crystal & space group & case & method & remark & result \\
\hline
stepped silicon (001)-(2×1) surface, rebonded SB edge structure, all other surface sites capped by H & - & reaction SiH2I2(g) → SiH2I* + I* (dissociative adsorption) at two neighbouring rebonded atoms at a step's foot (bare Si and bare Si), in-plane supercell area 4.73 nm² & r2SCAN+rVV10 & - & Si-Si distance at the transition state (a bond that the reaction forms) 3.41 Å; I-Si distance at the transition state (a bond that the reaction forms) 2.75 Å; Si-I distance at the transition state (a bond that the reaction breaks) 2.56 Å; lower bound on the transition state's imaginary frequency 65 cm-1 \\
beta-Si3N4 & P63/m & As on N's site, in its lowest form at each charge & r²SCAN & not checked against measurements & lowest principal value of the elastic dipole (positive if it expands the crystal) (charge 0) 6.3 eV; middle principal value of the elastic dipole (positive if it expands the crystal) (charge 0) 22.8 eV; highest principal value of the elastic dipole (positive if it expands the crystal) (charge 0) 32.0 eV \\
wurtzite Al0.67Sc0.33N with Mg on 2.08% of the cation sites and Ti on 2.08% of the cation sites & - & stress-free, one quasi-random Al30Sc16TiMgN48 cell, uniform polarization reversal through the layered hexagonal structure & r2SCAN+rVV10 & not checked against measurements & switching barrier 67.9 meV per formula unit; energy of the reversed state relative to the start, with the dopants left in place 6.0 meV per formula unit; spontaneous polarization (half the charge switched along c) 108.2 μC/cm² \\
CsCl-type RuAl Σ3 (112)[1$\bar{1}$0] symmetric tilt boundary with Mn replacing Ru & - & with 2.29 solute atoms per square nanometre & LDA + Landauer transport & the same calculation in r2SCAN missed its lab check on pure metals' clean boundaries; what a magnetic solute adds depends strongly on the functional; may not be converged & specific resistance added to the clean boundary's 0.285 fΩ m²; specific resistance 0.904 fΩ m²; mean electron reflection probability 55.3 %; Landauer conductance per area 0.6118 ×10¹⁵ S/m² \\
amorphous TiO$_{2}$ film surface with an areal OH density of 4.1/nm² & - & reaction O-H* + MoCl5 → O-MoCl4* + HCl at a full inhibitor layer of bis(dimethylamino)dimethylsilane (bound by SiMe2(NMe2)2 + H* → SiC4H12N* + C2H7N; 2.0 per nm²), in-plane cell area 1.46 nm², pressure of the gas 10 Pa & transition-state theory on rev-vdW-DF2//r2SCAN+rVV10 & not checked against measurements; one patch of a glass that a learned potential made; with estimated vibrations & log10 of the reverse rate constant in s⁻¹ (400 °C) 10.3; log10 of the reaction probability per collision (400 °C) -3.5 \\
gas-phase reaction SiH3Br → SiH2 + HBr & - & - & PBE0-D3(BJ) & - & magnitude of the transition state's imaginary frequency 515 cm-1; Si-H distance in the transition state (breaking bond) 2.323 Å; Si-Br distance in the transition state (breaking bond) 2.791 Å; Br-H distance in the transition state (forming bond) 1.447 Å \\
the gas-phase dissociative electron attachment e⁻ + SnHCl → SnCl + H⁻ & - & - & B2GP-PLYP-D3(BJ)//ωB97X-D3(BJ) & not checked against measurements & thermochemical threshold energy at 0 K 1.91 eV \\
interstitial O at the Al$_{3}$Sc(111)/Ta-terminated WC-type TaN(0001) interface & - & one impurity atom per 0.87 nm², near-coincidence match of 1:4 surface cells, in-plane rotation 0°, misfit accommodated by straining TaN -1.6% and -1.6% & RPBE & the same calculation in r2SCAN missed its lab check; an idealized interface, with no sites tried inside the TaN; the conductor would break within itself first & Rice-Wang change in the work of separation per solute atom (negative if embrittling) (solute on the TaN fracture surface) -2.34 eV \\